[B3LYP-D4/C-PCM with 12 explicit outer waters] aqueous species Al(C4H4O6)(H2O)4⁺, octahedral, singlet, ligand bound by 1 alcohol O and 1 carboxyl O, protonated at alcohol O and carboxyl O; ligand, in any protonation state: L-tartrate: mean bond length from Al to the ligand's alcohol O = 1.834 Å, mean aluminum–carboxyl oxygen bond length = 1.896 Å, average Al–Ow bond distance = 1.936 Å, number of solute–H···OH₂ hydrogen bonds to the outer waters = 8, total number of HBs accepted from the outer solvating waters = 6